Formula  Symmetry  System  Method  Calculated E_g (direct) [eV]  experiment
chalcopyrite AgGaSe2  I-42d  uniaxial strain ∥ [100]: -0.8%  PBE+D3(BJ)  0.289  unstrained AgGaSe2 (I-42d): band gap 1.8 eV